splitting of adsorbed SiH4 into adsorbed SiH3 and one hydrogen adatom on Si-terminated TaSi2(10-12) with silicon predeposited at an areal density of 11.8 atoms/nm², 1.53 nm² cell / rev-vdW-DF2 / Si-H bond length in the transition state (breaking bond) 1.72 Å / absolute value of the transition-state imaginary frequency, frozen slab 373 cm⁻¹ / net atomic Bader charges summed over the adsorbate in the transition state -0.18 e / ZPE difference between transition state and initial state -0.08 eV
cubic (zinc-blende) ZnS(110) with H2S adsorbed two-thirds molecularly and one-third dissociatively as SH and H, at one molecule per surface Zn site, band of the S-H stretch of weakly hydrogen-bonded SH bonded to three Zn (2 modes per cell), 1.2 nm² cell / PBEsol (remark: not checked against measurements) / infrared band strength per cell for out-of-plane polarisation 7.9 km/mol
amorphous indium gallium zinc oxide with an atomic ratio of In:Ga:Zn = 4:2:3, O atom (bonded to 1 In, 2 Ga and 1 Zn; 2.67 Å from the defect) at an O vacancy (charge 0; the missing O was bonded to 1 In, 1 Ga and 2 Zn; nearest metals Ga at 1.5 Å, Zn at 1.7 Å, Zn at 2.1 Å, In at 2.4 Å and Zn at 3.4 Å) / LAK on r²SCAN geometries (remark: such values missed their lab check; a learned potential made the glass; the sign means little, as η is near 1) / NQCC C_Q for ¹⁷O 3.76 MHz
SiO2/4H-SiC(1-100) stack, O atom (bonded to 1 H at 1.00 Å and 1 Si at 1.61 Å with an angle of 112°; bonded to the added H; 2.0 Å into the amorphous SiO2 from the interface) at interstitial H (charge -1; 1.2 Å into the amorphous SiO2 from the interface) in a stack / HSE06 ΔSCF (remark: atoms' shifts narrowly missed their lab check; one small model of the interface; its carriers may lie in a trap of the stack's own; the H stays a proton, with its electrons on the stack's own atoms) / E_B − ⟨E_B⟩ for O 1s (average taken inside the amorphous SiO2 without the defect) -2.23 eV
amorphous SiO2 with a surface OH concentration of 4.1 per nm², reaction O-H* + O-Mn(iPr-amd)* → (O)2Mn* + HiPr-amd (later ligand exchange; following O-H* + Mn(iPr-amd)2 → O-Mn(iPr-amd)* + HiPr-amd; the grafted Mn is bonded to one O and one OH of the surface; iPr-amd = N,N'-diisopropylacetamidinato), 1.45 nm² cell / ωB97M-V//r²SCAN+rVV10 (remark: r2SCAN+rVV10 missed its lab check on barriers; a second program differs on some of this step's energies; one patch of a glass that a learned potential made) / activation energy E_a 0.26 eV / E_a,rev (from adsorbed products) 0.65 eV / energetic span of the reaction path, desorption included (largest rise from any state to a later one) 2.00 eV
bare amorphous Al2O3, etch step PF3(g) → F (on 1 Al) + PF2 (on 1 O) (PF3 breaking its P-F bond), 1.11 nm² cell / r²SCAN+rVV10 (remark: one patch of a glass that a learned potential made; charges from the smooth valence density) / total Bader charge Q of the gas-derived atoms in the TS structure -0.14 e / overall Bader (AIM) charge on the atoms of gas-phase origin with the products adsorbed on the surface -0.12 e
amorphous In-Ga oxide (In:Ga = 3:1), O atom (neighbours Ga at 1.91 Å (which has 4 O), In at 2.25 Å (5 O), In at 2.26 Å (5 O), In at 2.53 Å (6 O); 3.18 Å from the defect) at an O vacancy (charge +2; the missing O was bonded to 2 In and 2 Ga; nearest metals Ga at 2.3 Å, In at 2.3 Å, Ga at 2.4 Å, In at 2.6 Å and Ga at 3.4 Å) / LAK ΔSCF on r²SCAN geometries (remark: not checked against measurements; a learned potential made the glass; includes a lasting rearrangement of the glass; without the cell's charged background, about 0.2 eV higher per unit of positive charge) / ΔE_B(O 1s) with respect to the pristine-film O average 0.83 eV
pristine (010) facet of Pnma NiSi (smallest lattice constant b), surface Si atom (bonded to 4 Ni and Si, and to Cl of the adsorbate; level with the adsorbate-free surface's top heavy atom; one of 2 alike) beside intact adsorbed InCl3, coverage 0.89 per nm² / r²SCAN ΔSCF on r²SCAN+rVV10 geometries (remark: its lab check passed, but had no case like this; the thin slab distorts; the surface is metastable, as it has a lower form; partly dissociated, with a bond stretched by over 18%; at best metastable, as a reacted form is lower) / E_B(Si 2p3/2) (E_F = 0, calibrated to one experimental line) 99.90 eV / silicon 2p3/2 core-electron binding energy shift (ΔCEBE) from the same level in the substrate 0.33 eV / initial-state contribution to the substrate-referenced silicon 2p3/2 binding-energy shift 0.25 eV / relaxation contribution to the Si 2p3/2 chemical shift with respect to the substrate peak 0.08 eV